DFT results

[r²SCAN] FeMnGe in P3̄m1, (0001) slab, terminated by a half layer of Mn, with Ge beneath: local magnetic moment of the topmost Mn atoms = 3.92 μ_B, local magnetic moment of the topmost Fe atoms = 2.29 μ_B
[r2SCAN+U] MnZnMgF₆ in P3̄1c, (101̄0) slab, terminated by ZnF₂ (out of MgZnF₄), with MgF₂ (out of MgZnF₄) and Mn₂F₄ beneath: local magnetic moment of the topmost Mn atoms = 4.11 μ_B
[r2SCAN+U] double perovskite OsFeCa₂O₆, (101̄) slab, terminated by a half layer of O, with a half layer of O, O, Ca₂FeOs, O, 2 O, 2 O and O beneath: local magnetic moment of the topmost Fe atoms = 3.17 μ_B, local magnetic moment of the topmost Os atoms = 0.66 μ_B
[r2SCAN+U] 3R-FeCuO₂, (112̄0) slab, FeCuO2-terminated, with FeCuO2 beneath: local magnetic moment of the topmost Fe atoms = 3.69 μ_B
[r²SCAN] Ba3MgRu2O9 in P63/mmc, (0001) surface, ending in half a plane of Mg over 3 O: local magnetic moment of the topmost Ru atoms = 1.32 μ_B
[r²SCAN] hexagonal MnSb, (0001) slab, terminated by a half layer of Sb, with Mn beneath: local magnetic moment of the topmost Mn atoms = 4.06 μ_B
[r²SCAN] CmSi₂ in I4₁/amd, (101) slab, Cm-terminated, with Si beneath: local magnetic moment of the topmost Cm atoms (within atomic spheres) = 6.85 μ_B
[r2SCAN+U] triclinic V₂NiO₆, (111̄) slab, terminated by 3 O, with Ni beneath: local magnetic moment of the topmost Ni atoms = 1.62 μ_B
[r²SCAN] Gd3Ir in Pnma, (001) surface, ending in Ir over Gd: local magnetic moment of the topmost Gd atoms = 7.32 μ_B
[r2SCAN+U] GaInNiF₆ in P312, (112̄2) slab, F-terminated, with NiInGaF₄ beneath: local magnetic moment of the topmost Ni atoms = 1.70 μ_B
[r²SCAN] fluorite-type GdH₂, (110) slab, GdH₂-terminated, with GdH₂ beneath: local magnetic moment of the topmost Gd atoms = 6.91 μ_B
[r²SCAN] Pd₂Mn in Pnma, (013) slab, Pd2Mn-terminated, with Pd2Mn beneath: local magnetic moment of the topmost Mn atoms = 4.27 μ_B
[r²SCAN] NiFe in C2/m, (100) slab, NiFe-terminated, with NiFe beneath: local magnetic moment of the topmost Ni atoms = 0.84 μ_B, local magnetic moment of the topmost Fe atoms = 3.13 μ_B
[r²SCAN] rock-salt VN in Fm-3m, (311) surface, ending in half a plane of V over N: local magnetic moment of the topmost V atoms = 0.48 μ_B
[r2SCAN+U] GaInMnF₆ in P312, (21̄1̄4) slab, F-terminated, with MnInGaF₄ beneath: local magnetic moment of the topmost Mn atoms = 4.09 μ_B
[r2SCAN+U] MoNaK₂F₆ in Fm3̄m, (100) slab, terminated by a half layer of K₂F₂, with NaMoF₄ beneath: local magnetic moment of the topmost Mo atoms = 1.72 μ_B